Calculated properties

formula; space group; case; method; lowest ω_opt(Γ) (< 0 if imaginary) [cm⁻¹]
tetragonal ordered Ta0.5Nb0.5Ir; P4/mmm, tetragonal; biaxial ε_∥ = -0.8%, (001) plane; PBEsol; 93.16